Calculated properties

| Compound | Case | Theory | Remark | Desorption rate constant at 200 °C, log10(k/s⁻¹) | Desorption rate constant at 300 °C, log10(k/s⁻¹) | Desorption rate constant at 400 °C, log10(k/s⁻¹) |
|---|---|---|---|---|---|---|
| AlH3 adsorbed on Al-terminated Ni2Al3(10-11) | - | detailed balance with unit sticking on optB88-vdW//rev-vdW-DF2 | the same calculation in rev-vdW-DF2 missed its lab check on binding energies | -6.9 | -2.8 | 0.1 |
| Al(CH3)F2(ads) on NiAl(100) with Al termination | - | detailed balance with unit sticking on RPBE//rev-vdW-DF2 | the same calculation in rev-vdW-DF2 missed its lab check on binding energies | -1.7 | 1.5 | 3.8 |
| Ni(acac)2 adsorbed on Ni/Si-terminated NiSi(010) (axes b < a < c) | acac: acetylacetonate | detailed balance with unit sticking on r²SCAN+rVV10//rev-vdW-DF2 | the same calculation in rev-vdW-DF2 missed its lab check on binding energies | -24.8 | -17.1 | -11.8 |
| CH3CHCH2 adsorbed on Rh(100) | - | detailed balance with unit sticking on optB88-vdW//rev-vdW-DF2 | the same calculation in rev-vdW-DF2 missed its lab check on binding energies | 2.3 | 4.8 | 6.6 |
| AlCp adsorbed on Al/Cu-terminated η2-CuAl(001) (axes b < c < a) | - | detailed balance with unit sticking on RPBE//rev-vdW-DF2 | the same calculation in rev-vdW-DF2 missed its lab check on binding energies | 7.7 | 9.0 | 9.9 |
| Ir(100) with adsorbed CF2O | - | detailed balance with unit sticking on optB88-vdW//rev-vdW-DF2 | the same calculation in rev-vdW-DF2 missed its lab check on binding energies | 10.0 | 11.2 | 12.0 |
| Al(N(CH3)2)F2 adsorbed on Al-terminated D023-ZrAl3(110) | - | detailed balance with unit sticking on optB88-vdW//rev-vdW-DF2 | the same calculation in rev-vdW-DF2 missed its lab check on binding energies | -9.6 | -4.8 | -1.4 |